{"formula": "near-interfacial V_O with a neighboring 2 O → 2 N substitution in the a-SiO2/a-InGaZnO4 stack (model 2)", "case": "1.2 Å from interface 1 on the amorphous InGaZnO4 side", "xc": "HSE06", "remark": "one site in one model; includes a wider rearrangement of the stack; this method missed its lab check", "(+1/0) charge transition level above the VBM of amorphous InGaZnO4 [eV]": 1.29}
{"formula": "N substituting for O near the a-Al2O3/a-InGaZnO4 interface", "case": "2.7 Å from interface 2 on the amorphous InGaZnO4 side", "xc": "TASK", "remark": "one site in one model; includes a wider rearrangement of the stack; an unsure charge correction; the same calculation in HSE06 missed its lab check", "(+3/+2) charge transition level above the VBM of amorphous InGaZnO4 [eV]": 1.13}